Simulation summary

P substituting for Cu at the Σ5 (210)[001] symmetric tilt grain boundary in fcc Cu, one P atom per 0.14 nm² of boundary, pulled along its normal at 0 K with the lateral lattice held, 30-site bicrystal 3.6 Å across at its narrowest with boundaries 12 Å apart, strain counted from the clean bicrystal's length, tension positive
functional: RPBE
normal stress σ_n (ε = 15%): 9.1 GPa
normal stress σ_n (ε = 18%): 10.1 GPa